Computed values

ScPuO3 (space group Pnma) was studied in r2SCAN shifted to the HSE06 gap, where its refractive index n along [100] at λ = 589 nm equals 2.16, its index of refraction along b at a wavelength of 589 nm equals 2.20 and its n_c(589 nm) equals 2.19.

ordered Cs0.5Li0.5GaH4 (space group R-3) was studied in r2SCAN shifted to the HSE06 gap, where its refractive index at 589 nm (E ⊥ c) equals 1.70 and its n_c(589 nm) equals 1.69.

TlCuRhCl6 (space group C2) was studied in r2SCAN+rVV10 shifted to the HSE06 gap, where its refractive index n along [100] at λ = 589 nm equals 2.36, its index of refraction along b at a wavelength of 589 nm equals 2.67 and its n_c(589 nm) equals 2.86.

Cd(NH3)2S (space group C2/c) was studied in r2SCAN+rVV10 shifted to the HSE06 gap, where its refractive index at 589 nm normal to the bc plane equals 1.93, its n_c(589 nm) equals 2.07 and its index of refraction along b at a wavelength of 589 nm equals 2.08.

CsCeCl5 (space group C2/c) was studied in r2SCAN+rVV10 shifted to the HSE06 gap, where its n(589 nm) at 4° from c equals 1.82, its index of refraction at 589 nm approximately perpendicular to the bc-plane equals 1.97 and its index of refraction along b at a wavelength of 589 nm equals 2.00.

Ti2Ir2BiSb (space group Pm) was studied in r2SCAN shifted to the HSE06 gap, where its refractive index at 589 nm for light polarized at 43° to a equals 4.93, its index of refraction along b at a wavelength of 589 nm equals 4.95 and its n(589 nm) at 23° from c equals 4.95.

Within r2SCAN shifted to the HSE06 gap, CoS2 (space group Pnma) is found to have a refractive index n along [100] at λ = 589 nm of 4.99, an index of refraction along b at a wavelength of 589 nm of 4.70 and a n_c(589 nm) of 4.18. As measured, CoS2 (pyrite type, Pa-3) has a refractive index of 2.5 (at 496 nm).

ErBiI6 (space group C2) was studied in r2SCAN+rVV10 shifted to the HSE06 gap, where its refractive index at 589 nm normal to the ab plane equals 2.44, its index of refraction along b at a wavelength of 589 nm equals 2.52 and its refractive index n along [100] at λ = 589 nm equals 2.52.

Within r2SCAN+rVV10 shifted to the HSE06 gap, Ag2ScCl5 (space group Cmcm) is found to have a refractive index n along [100] at λ = 589 nm of 1.88, an index of refraction along b at a wavelength of 589 nm of 1.88 and a n_c(589 nm) of 1.91.

Cs2SrCrI6 (space group C2/m) was studied in r2SCAN+U+rVV10 shifted to the HSE06 gap, where its n(589 nm) at 45° from c equals 1.88, its index of refraction along b at a wavelength of 589 nm equals 1.93 and its refractive index at 589 nm for light polarized at 38° to a equals 1.96.

Cs2ThBr4F2 (space group C2/m) was studied in r2SCAN+rVV10 shifted to the HSE06 gap, where its n(589 nm) at 50° from c equals 1.68, its refractive index at 589 nm for light polarized at 38° to a equals 1.79 and its index of refraction along b at a wavelength of 589 nm equals 1.79.

GeSi (space group P21) was studied in r2SCAN shifted to the HSE06 gap, where its n(589 nm) at 36° from c equals 4.18, its index of refraction along b at a wavelength of 589 nm equals 4.19 and its refractive index at 589 nm for light polarized at 36° to a equals 4.21.

Within r2SCAN+rVV10 shifted to the HSE06 gap, Na2ZrGeTe4 (space group P2/m) is found to have a refractive index at 589 nm for light polarized at 3° to a of 2.16, an index of refraction along b at a wavelength of 589 nm of 3.05 and an index of refraction at 589 nm almost perpendicular to the ab-plane of 3.34.

Within r2SCAN+rVV10 shifted to the HSE06 gap, Ag5PtCl12 (space group P-1) is found to have an index of refraction at 589 nm almost perpendicular to the ab-plane of 1.88, a n(589 nm) at 58° from the b axis of 2.18 and a refractive index at 589 nm for light polarized at 31° to a of 2.54.

Within r2SCAN+rVV10 shifted to the HSE06 gap, C10H12Cl2CuO6 (space group C2/c) is found to have a refractive index at 589 nm for light polarized at 17° to a of 1.66, a n(589 nm) at 36° from c of 1.81 and an index of refraction along b at a wavelength of 589 nm of 2.40.

CaLaCuTeS2 (space group Cmcm) was studied in r2SCAN+rVV10 shifted to the HSE06 gap, where its refractive index n along [100] at λ = 589 nm equals 2.81, its index of refraction along b at a wavelength of 589 nm equals 2.78 and its n_c(589 nm) equals 2.85.